Ga₆PNAs₃Sb (Pm) by HSE06 (remark: doubtful: it includes the strain energy of another functional's geometry) → ΔEf -0.29 eV atom⁻¹
RuRh2Pt (I4/mmm) by LDA (remark: doubtful: it includes the strain energy of another functional's geometry) → ΔEf 0.01 eV atom⁻¹